DFT results

Crystal	Method	Remark	Free energy of adsorption with harmonic vibrational contributions at 200 °C and 10 Pa [eV]	Free energy of adsorption with harmonic vibrational contributions at 300 °C and 10 Pa [eV]	Free energy of adsorption with harmonic vibrational contributions at 400 °C and 10 Pa [eV]
C₂H₂/γ-TiAl(110) (Al-terminated)	rev-vdW-DF2	this method missed its lab check on binding energies	-1.43	-1.17	-0.92